Computed values

Crystal; System; Theory; Remark; Thin-film piezoelectric coefficient d33,f along c, substrate-clamped [pm/V]
polar o-ZrO2 co-doped on the cation sublattice with Ca (6.25%) and Mo (6.25%); zero stress, single Zr28Ca2Mo2O64 SQS, single domain, axis 1 ∥ long axis, axis 3 ∥ P (fluorite reference); GGA-PBEsol; not checked against measurements; -5.70
polar orthorhombic (Pca21) ZrO2 with Sr on 6.25% of the cation sites and W on 6.25% of the cation sites; stress-free, one quasi-random Zr28Sr2W2O64 cell, single domain, axis 1 the long one and 3 along the polarization as counted from fluorite; LDA; not checked against measurements; -6.08